DFT results

formula & symmetry & theory & remark & mixing energy relative to WMo2SSe5 and WMo2STe5 in the Cm structure [meV per atom] \\
\hline
WMo2STe3Se2 & Cm & LDA & doubtful: it includes the strain energy of another functional's geometry & 5.761 \\